Computed values

At the rev-vdW-DF2 level, RhCl(PF3)2 on C2H5/Rh(111) at a precoverage of 5.1 C2H5/nm² (lateral cell area: 1.57 nm²) shows a minimum Rh(ads)-Rh(surf) bond distance of 2.60 angstrom, a d(Cl_ads–Rh_surf), shortest of 2.35 angstrom, a Rh–Cl bond distance in the adsorbate of 2.48 angstrom, a maximum Rh–P bond distance in the adsorbate of 2.20 angstrom and a F–P bond distance in the adsorbate of 1.59 angstrom.